{"compound": "AsH3 adsorbed on fluorinated monoclinic HfO2(001), with 7.6 bridging F per nm²", "system": "coverage 0.95 per nm², intact", "method": "r2SCAN+rVV10", "remark": "one of several forms of this termination; the surface is metastable, as it has a lower form", "net Bader charge on the adsorbate [e]": 0.12, "vacuum level shift on adsorption [eV]": -0.64}
{"compound": "WCl5 adsorbed on bare wurtzite ZnO(10-10)", "system": "coverage 0.75 per nm², intact", "method": "r2SCAN+rVV10", "remark": "a bond of the surface opens", "net Bader charge on the adsorbate [e]": -0.26, "vacuum level shift on adsorption [eV]": 0.65, "magnitude of the adsorbate's Hirshfeld spin moment [μB]": 0.89}
{"compound": "ZrCl₄/α-cristobalite SiO₂(101) with 4.9 Si–H nm⁻²", "system": "coverage 0.61 per nm², intact", "method": "r2SCAN+rVV10", "net Bader charge on the adsorbate [e]": -0.01, "vacuum level shift on adsorption [eV]": 0.46}
{"compound": "adsorbed WO₂Cl₂ on tetragonal WSi₂(112) (Si termination, 12.9 O/nm² preadsorbed)", "system": "1.24 nm² cell", "method": "rev-vdW-DF2", "remark": "the surface itself rearranges; an adsorbed state may be short-lived; it may split as it lands; may include a further rebuilding of the surface", "net Bader charge on the adsorbate [e]": -0.23, "work function change on adsorption [eV]": -0.60, "highest harmonic wavenumber of the adsorbate [cm-1]": 1008}
{"compound": "HCOOH adsorbed on bare Cu(100)", "system": "coverage 0.99 per nm², intact", "method": "r2SCAN+rVV10", "net Bader charge on the adsorbate [e]": -0.06, "work function change on adsorption [eV]": -0.61}
{"compound": "AlI3 adsorbed on Al-terminated Al3Ti(110) precovered with 15.0 F per nm²", "system": "1.4 nm² cell", "method": "rev-vdW-DF2", "remark": "the surface itself rearranges; it may split as it lands; the layer has a lower arrangement that the search missed; may include a further rebuilding of the surface", "net Bader charge on the adsorbate [e]": 0.08, "work function change on adsorption [eV]": 1.32, "highest harmonic wavenumber of the adsorbate [cm-1]": 377}
{"compound": "adsorbed N₂H₄ on the rhodium (111) surface already bearing 1.9 methylcyclopentadienyl groups per square nanometer", "system": "1.57 nm² cell", "method": "rev-vdW-DF2", "net Bader charge on the adsorbate [e]": 0.16, "work function change on adsorption [eV]": -0.07, "highest harmonic wavenumber of the adsorbate [cm-1]": 3386}
{"compound": "Co(CO)₃(NO) adsorbate on the CoAl(110) slab with mixed Al–Co termination and a pre-existing adlayer of 3.3 C₂H₅ units per nm²", "system": "0.91 nm² cell", "method": "rev-vdW-DF2", "net Bader charge on the adsorbate [e]": -2.24, "work function change on adsorption [eV]": 0.91, "highest harmonic wavenumber of the adsorbate [cm-1]": 2015}
{"compound": "AlClI adsorbed on Al/Cu-terminated η2-CuAl(001) (axes b < c < a)", "method": "rev-vdW-DF2", "net Bader charge on the adsorbate [e]": -0.71, "work function change on adsorption (one adsorbate per 1.23 nm²) [eV]": 0.22, "highest harmonic wavenumber of the adsorbate [cm-1]": 377}
{"compound": "N₂H₄ adsorbed on CH₂CHCH₂-precovered Mo(321) with 2.7 CH₂CHCH₂ per nm²", "system": "1.11 nm² cell", "method": "rev-vdW-DF2", "remark": "the layer rearranges into a higher form than its reference, and a lower one may exist", "net Bader charge on the adsorbate [e]": 0.00, "work function change on adsorption [eV]": -0.76, "highest harmonic wavenumber of the adsorbate [cm-1]": 3378}
{"compound": "WF6 adsorbed on Ge(100)-(2×1), with one SH and one H on each dimer, and every SH on the same side of the row", "system": "coverage 0.78 per nm², intact", "method": "r2SCAN+rVV10", "remark": "the gap nearly closes, so it's sensitive to the cell and method", "net Bader charge on the adsorbate [e]": -0.08, "vacuum level shift on adsorption [eV]": 0.00}
{"compound": "Ru(CO)₅ adsorbed on CO-precovered Ru(0001) with 7.5 CO per nm²", "system": "1.59 nm² cell", "method": "rev-vdW-DF2", "remark": "a ligand is bound by another atom than usual; an adsorbed state may be short-lived", "net Bader charge on the adsorbate [e]": -1.28, "work function change on adsorption [eV]": -0.05, "highest harmonic wavenumber of the adsorbate [cm-1]": 2041}
{"compound": "O* on Al/Rh-terminated RhAl(110) bearing 5.9 O* per nm²", "system": "1.01 nm² cell", "method": "rev-vdW-DF2", "net Bader charge on the adsorbate [e]": -1.45, "work function change on adsorption [eV]": 0.21, "highest harmonic wavenumber of the adsorbate [cm-1]": 569}
{"compound": "MoF₆ adsorbed on fluorinated bixbyite In₂O₃(111) with 3.4 bridging F per nm²", "system": "coverage 0.56 per nm², intact", "method": "r2SCAN+rVV10", "remark": "at best metastable, as a reacted form is lower in r2SCAN+rVV10; a bond of the surface opens", "net Bader charge on the adsorbate [e]": -0.48, "vacuum level shift on adsorption [eV]": 0.56}
{"compound": "Ti(CH3)Cp2 adsorbed on N/Ti-terminated TiN(100)", "method": "rev-vdW-DF2", "net Bader charge on the adsorbate [e]": -0.41, "work function change on adsorption (one adsorbate per 1.34 nm²) [eV]": 0.00, "highest harmonic wavenumber of the adsorbate [cm-1]": 3149}
{"compound": "HCOOH adsorbed on fluorinated β-Ga₂O₃(010) with 2.9 terminal and 8.7 bridging F per nm²", "system": "coverage 0.73 per nm², intact", "method": "r2SCAN+rVV10", "remark": "the surface is metastable, as it has a lower form", "net Bader charge on the adsorbate [e]": 0.09, "vacuum level shift on adsorption [eV]": -0.67}
{"compound": "SiMe3(NMe2) adsorbed on amorphous Si3N4 with 4.3 F and 4.3 NH per nm²", "system": "coverage 0.86 per nm², intact", "method": "r2SCAN+rVV10", "remark": "one small patch, and a learned potential made the glass; the surface is metastable, as it has a lower form", "net Bader charge on the adsorbate [e]": 0.04, "vacuum level shift on adsorption [eV]": -0.38}
{"compound": "AlI₃ on Al₃Ta(110) with Al termination and an Ta precoverage of 17.9 per nm²", "system": "1.4 nm² cell", "method": "rev-vdW-DF2", "remark": "an adsorbed state may be short-lived; it may split as it lands", "net Bader charge on the adsorbate [e]": -0.86, "work function change on adsorption [eV]": -0.12, "highest harmonic wavenumber of the adsorbate [cm-1]": 283}
{"compound": "Si2H6 adsorbed on Ir(211) precovered with 12.8 F per nm²", "system": "1.09 nm² cell", "method": "rev-vdW-DF2", "remark": "the layer rearranges into a higher form than its reference, and a lower one may exist; a pose with a barely broken bond is lower; an adsorbed state may be short-lived; it may split as it lands", "net Bader charge on the adsorbate [e]": 0.72, "work function change on adsorption [eV]": -1.01, "highest harmonic wavenumber of the adsorbate [cm-1]": 2245}
{"compound": "BF₃ adsorbed on Si₀.₅Ge₀.₅(100) terminated by OH at every dimer Si and H at every dimer Ge, on alternating sides of the row", "system": "coverage 0.82 per nm², intact", "method": "r2SCAN+rVV10", "remark": "one random arrangement of the alloy", "net Bader charge on the adsorbate [e]": -0.10, "vacuum level shift on adsorption [eV]": 0.55}
{"compound": "AlCl₃* on Al/Ni-terminated NiAl(110) bearing 3.0 pre-adsorbed N,N′-dimethylacetamidinate (Me-amd) ligands per nm²", "system": "1.64 nm² cell, Me-amd: N,N'-dimethylacetamidinate", "method": "rev-vdW-DF2", "net Bader charge on the adsorbate [e]": -0.38, "work function change on adsorption [eV]": 0.70, "highest harmonic wavenumber of the adsorbate [cm-1]": 417}
{"compound": "Zr(NMe2)4 adsorbed on bare hexagonal La2O3(0001)", "system": "coverage 0.83 per nm², intact", "method": "r2SCAN+rVV10", "net Bader charge on the adsorbate [e]": -0.05, "vacuum level shift on adsorption [eV]": -0.08}
{"compound": "CH₂N on Mo₃Si(110) with Si termination and an N precoverage of 11.8 per nm²", "system": "1.35 nm² cell", "method": "rev-vdW-DF2", "remark": "the surface itself rearranges; the layer rearranges into a higher form than its reference, and a lower one may exist; the layer has a lower arrangement that the search missed; may include a further rebuilding of the surface", "net Bader charge on the adsorbate [e]": -0.75, "work function change on adsorption [eV]": -0.30, "highest harmonic wavenumber of the adsorbate [cm-1]": 2972}
{"compound": "Ru(C₂H₄)Cl₃/RuAl(110) with mixed Al/Ru termination", "method": "rev-vdW-DF2", "net Bader charge on the adsorbate [e]": -1.48, "work function change on adsorption (one adsorbate per 1.01 nm²) [eV]": 0.00, "highest harmonic wavenumber of the adsorbate [cm-1]": 3060}